Computed values

CaRuPb2O6 [R-3] / r2SCAN meta-GGA / DOS within ~0.2 eV of EF 0.203 states/eV per atom / spin polarization near EF 97.68 % / largest local spin magnetic moment μ_spin 1.341 μ_B
Ag3VSe4 [P-43m] / LAK (remark: doubtful: it includes the strain energy of another functional's geometry) / E_f -0.39 eV atom⁻¹
SnSiGe2S4Se4 [C2/m] / DFT-LDA / DOS within ~0.4 eV of EF 0.238 states/eV per atom
L12 CrNi3 [Pm-3m] / SevenNet-l3i5 (machine-learned potential) (remark: without LO-TO splitting) / highest phonon wavenumber at q = 0 (without LO–TO splitting) 285 1/cm